First-principles data

## gaseous AgO, name: silver monoxide
ωB97X-D3(BJ) results
Ag–O separation: 2.008 Å